hybrid DFT (HSE06) predicts that interstitial H in rutile TiO2 [P42/mnm] (charge 0, spin 1/2, about C1 symmetry, nucleus: Ti with 6 O at 1.91 to 2.00 Å, 3.5 Å from the atom with the most spin) (remark: hardly checked against measurements for such a metal; much of the isotropic part may be the PAW potential's error; the orbital term is left out, and may be large) has a principal ⁴⁷Ti hyperfine value (smallest in size) of -2.76 MHz, a principal ⁴⁷Ti hyperfine value (middle in size) of -3.04 MHz, a principal ⁴⁷Ti hyperfine value (largest in size) of -4.48 MHz and a core-polarization part of the isotropic ⁴⁷Ti hyperfine coupling of 1.36 MHz.

hybrid DFT (HSE06) gives titanium on the hafnium site in ordered Hf0.5Zr0.5O2 [Pc] (polar orthorhombic phase, Hf and Zr in alternate (001) planes, charge -2, spin 1, about C1 symmetry, nucleus: Ti with 7 O at 2.15 to 2.41 Å, part of the defect and with the most spin) (remark: transition-metal guests' couplings missed their lab check; much of the isotropic part may be the PAW potential's error; the orbital term is left out, and may be large) a principal ⁴⁷Ti hyperfine value (smallest in size) of 37.5 MHz, a principal ⁴⁷Ti hyperfine value (middle in size) of 41.7 MHz, a principal ⁴⁷Ti hyperfine value (largest in size) of 44.7 MHz and a core-polarization part of the isotropic ⁴⁷Ti hyperfine coupling of 50.6 MHz.

hybrid DFT (HSE06) gives a complex of titanium on the hafnium site and a vacant oxygen site in m-hafnium oxide (charge -1, spin 1/2, on the O site with 3 Hf at a mean 2.08 Å, about C1 symmetry, nucleus: Ti with 6 O at 2.04 to 2.41 Å, part of the defect and with the most spin) (remark: transition-metal guests' couplings missed their lab check; much of the isotropic part may be the PAW potential's error; the orbital term is left out, and may be large) a principal ⁴⁷Ti hyperfine value (smallest in size) of 4.96 MHz, a principal ⁴⁷Ti hyperfine value (middle in size) of 16.1 MHz, a principal ⁴⁷Ti hyperfine value (largest in size) of 56.2 MHz and a core-polarization part of the isotropic ⁴⁷Ti hyperfine coupling of 65.3 MHz.

hybrid DFT (HSE06) predicts that interstitial Ti in beta-Si3N4 [P63/m] (charge 0, spin 1, about Ci symmetry, nucleus: Ti with 6 N at 2.44 to 2.46 Å and 6 Si at 2.71 to 2.81 Å, part of the defect and with the most spin) (remark: transition-metal guests' couplings missed their lab check; this charge is never the stable one; much of the isotropic part may be the PAW potential's error; the orbital term is left out, and may be large) has a principal ⁴⁷Ti hyperfine value (smallest in size) of -4.68 MHz, a principal ⁴⁷Ti hyperfine value (middle in size) of -12.5 MHz, a principal ⁴⁷Ti hyperfine value (largest in size) of -19.2 MHz and a core-polarization part of the isotropic ⁴⁷Ti hyperfine coupling of 37.3 MHz.